DFT results

* AuCaSb (space group P6_3mc): r2SCAN formation energy -0.92 eV/atom
* Pb2O(CO3) (space group P212121): r2SCAN+rVV10 formation energy -1.48 eV/atom [experiment: formation enthalpy = -920.5 kJ/mol, or -1.363 eV/atom (298 K)]
* ZnLaSbO (space group P4/nmm): r2SCAN formation energy -1.95 eV/atom
* tetragonal scheelite VBiO4: r2SCAN+D3 formation energy -2.13 eV/atom
* SnZn2Au2 (space group I4/mmm): PBEsol formation energy -0.16 eV/atom
* Ir2Ga2Ge (space group Pbcn): r2SCAN+rVV10 formation energy -0.45 eV/atom
* CuTbTe2 (space group P3m1): r2SCAN formation energy -1.06 eV/atom
* brucite MgO2H2 (space group P-3m1): r2SCAN formation energy -1.87 eV/atom [experiment: formation enthalpy = -924.5 kJ/mol (brucite, 298 K, calorimetry)]
* AlMn2H (space group I-4m2): r2SCAN formation energy -0.16 eV/atom
* ordered Na0.5Li2.5Sn (space group R-3m): r2SCAN formation energy -0.37 eV/atom
* NbLi3O4 (space group P-1): r2SCAN+rVV10 formation energy -2.63 eV/atom
* InSn (space group P213): r2SCAN formation energy 0.10 eV/atom
* Na2Sm2Hg2Tl3 (space group P-3m1): r2SCAN formation energy -0.32 eV/atom
* ordered ZrGa0.5Al2.5 (space group Immm): r2SCAN formation energy -0.53 eV/atom
* HfCuNaS3 (space group Cmcm): r2SCAN+rVV10 formation energy -1.40 eV/atom
* MoTiH3 (space group P4/nmm): r2SCAN formation energy -0.31 eV/atom
* CeHg3Se2F6 (space group P321): r2SCAN+D4 formation energy -2.23 eV/atom
* InTlSe2 (space group R-3m): r2SCAN formation energy -0.65 eV/atom
* BiNaBr2F2 (space group Pmma): PBE+D3 formation energy -1.81 eV/atom
* CsF5 (space group Imm2): r2SCAN formation energy -1.05 eV/atom
* Al2ZnSe4 (space group Pmm2): r2SCAN formation energy -0.94 eV/atom
* CsBH4 (space group F-43m): r2SCAN formation energy -0.46 eV/atom [experiment: CsBH4 (Fm-3m): formation enthalpy = -264 kJ/mol (298 K)]
* Cd5In2Te8 (space group I-4m2): r2SCAN+rVV10 formation energy -0.49 eV/atom
* NdNiSb (space group P63/mmc): r2SCAN+rVV10 formation energy -0.93 eV/atom